First-principles data

When Tl2BaSn2Te4 in C2/m (+3% uniaxial strain along [010], other dimensions held) is calculated with r²SCAN, the mean nearest-neighbor separation is 3.095 Å, the minimum first-shell distance around Ba is 3.444 Å and the d_max from Ba to its first coordination shell is 3.523 Å.
When Ge3SeTe2 in #156 (ε_biax = +1.2% in the (0001) plane) is calculated with HSE, the calculated E_g is 0.89 eV.
We ran GGA-PBEsol on NbTiCN in #160 (at p = 7.5 GPa) and found that its softest optical mode frequency at q = 0 (negative if unstable) is 193.9 cm^-1.
When ordered W0.75Mo0.25S1.25Se0.75 in #156 ([11-20] axis strained uniaxially by +1.6%) is calculated with B3LYP, the calculated minimum vertical band gap is 1.809 eV.
When D022 NbPd3 (ε_biax = -0.5% in the (110) plane) is calculated with optB86b-vdW, the electronic DOS in a window of about ±0.2 eV centered on the Fermi energy is 0.492 states/eV per atom, the average Fermi velocity is 4.477 10⁵ m/s, the strain-induced change in total energy is 0.959 meV per atom and the average in-plane stress (σ_xx + σ_yy)/2 (tensile > 0) is -1.967 GPa.
We ran r²SCAN-L on Ba2HgO2Cl2 in #12 (using the Sr2HgO2Cl2 cell parameters) and found that its calculated E_g is 3.74 eV.
When ordered W0.4Mo0.6C in #187 is calculated with WC (remark: doubtful: it includes the strain energy of another functional's geometry), the ΔH_f is -0.25 eV atom⁻¹.
We ran r²SCAN+SOC on NbPt2Al3 in #123 and found that its volume is 15.1 Å3/atom.
We ran LDA on Li2InCl3 in #115 (at p = 4 GPa) and found that its volume is 19.0 Å3/atom.
When Zr2TiAg in P4/mmm is calculated with GGA-PBEsol, the electronic DOS in a window of about ±0.2 eV centered on the Fermi energy is 0.828 states/eV per atom, the average Fermi velocity is 2.604 10⁵ m/s, the G_H is 43.95 GPa, the Young's modulus (Voigt–Reuss–Hill average) is 116.6 GPa, the elastic stiffness coefficient c11 is 172.3 GPa and the elastic stiffness coefficient c12 is 56.24 GPa.
We ran MGGAC on BaAsH in #11 and found that its calculated E_g is 1.17 eV.
When Hf3RuGa2 in P4/mmm is calculated with r²SCAN, the electronic DOS in a window of about ±0.2 eV centered on the Fermi energy is 0.658 states/eV per atom, the free-carrier plasma energy averaged over all directions is 3.885 eV, the ab-plane unscreened plasma frequency is 4.052 eV, the Drude plasma frequency for light polarized along c is 3.526 eV, the ⟨ρλ⟩ (orientational average) is 14.08 10⁻¹⁶ Ω m² and the ρ_0λ within the basal plane is 12.89 10⁻¹⁶ Ω m².